Computed values

CHC(O)CHCC* dissociation to CCCHC(C)O* + H* at the (100) surface of rhodium; RPBE//rev-vdW-DF2; activation energy (Ea) relative to the adsorbed reactant state: 0.53 eV
the reaction N2H4* → NH2NH* + H* on Mo(321) precovered with 10.8 F per nm², 1.11 nm² cell; optB88-vdW//rev-vdW-DF2 (remark: the same calculation in rev-vdW-DF2 missed its lab check on clean surfaces' barriers; the layer rearranges into a higher form than its reference, and a lower one may exist); activation energy (Ea) relative to the adsorbed reactant state: 0.92 eV